Computed values

Calculations on an YH$_{2}$(110)/BiNbO$_{4}$(010) junction with r2SCAN+rVV10 (remark: this method failed a lab check: work of separation) yield a work of separation W$_{sep}$ of 1.83 J/m2. With r2SCAN+rVV10, we obtain for Pnna SnWO4(100) on I-42m Zr3GeO8(101) a work of separation W$_{sep}$ of 1.25 J/m2, a shortest nearest-neighbor distance across the interface of 2.07 Å and an interfacial dipole energy of 1.09 eV. With r2SCAN+rVV10, we obtain for a HfS$_{2}$(0001)/Pr$_{2}$O$_{2}$Se(0001) junction a work of separation W$_{sep}$ of 0.38 J/m2, a shortest nearest-neighbor distance across the interface of 3.02 Å and an interfacial dipole energy of 0.73 eV. With r2SCAN+rVV10, we obtain for a LaCu$_{2}$(10-11)/Ca$_{3}$WO$_{6}$(10-1) junction (remark: this method failed a lab check: work of separation) a work of separation W$_{sep}$ of 1.35 J/m2. Calculations on the Ta$_{2}$Si(101) (CuAl2 structure)–In(101) interface with r2SCAN+rVV10 yield a work of separation W$_{sep}$ of 2.46 J/m2, a work of adhesion (lesser of the work of separation and twice the metal surface energy) of 1.03 J/m2, a wetting angle of 0 degrees and an interfacial spacing d of 2.05 Å. With r2SCAN+rVV10, we obtain for P-6m2 MoP(10-10) on P6322 CaTa4O11(10-12) (remark: this method failed a lab check: work of separation) a work of separation W$_{sep}$ of 0.77 J/m2. With r2SCAN+rVV10, we obtain for Pnnm PtGe2(101) on P3m1 CuScS2(11-20) (remark: this method failed a lab check: work of separation) a work of separation W$_{sep}$ of 1.25 J/m2. With r2SCAN+rVV10, we obtain for a KLuS$_{2}$(10-14)/PbO(100) junction a work of separation W$_{sep}$ of 0.32 J/m2, a shortest nearest-neighbor distance across the interface of 3.42 Å and an interfacial dipole energy of -0.10 eV.